Calculations on substitutional Al on the Si site at the (3,1) single Shockley stacking fault on the (0001) plane in SiC (carborundum) (P6_3mc) (polytype 4H, Zhdanov numbers along the outward normal of the Si face, net charge -1) with HSE06 on r2SCAN geometries (VASP) (remark: not checked against measurements; uncertain by about 0.005 eV from the potential step across the fault) yield a segregation energy (on the site nearest the fault plane, negative if bound, from the bulk's hexagonal site, from the side of the polar fault on which the guest's energy is lower) of 0.012 eV and a segregation energy (on the lowest site near the fault, negative if bound, from the bulk's hexagonal site, from the side of the polar fault on which the guest's energy is lower) of -0.067 eV. With HSE06 on r2SCAN geometries, we obtain for interstitial hydrogen at an intrinsic stacking fault on the (111) plane of AlN (aluminium nitride) (F-43m) (q = +1) (remark: not checked against measurements) a segregation energy (on the lowest site in the fault, negative if bound, from the side of the polar fault on which the guest's energy is lower) of 0.186 eV and a segregation energy (on the lowest site near the fault, negative if bound, from the side of the polar fault on which the guest's energy is lower) of 0.000 eV.